First-principles data

Crystal  Symmetry  Case  Method  Calculated Eg^dir [eV]
Cs6OCl4  R-3c  uniaxially strained by -0.8% along [11-20]  PBE0@PBE  4.474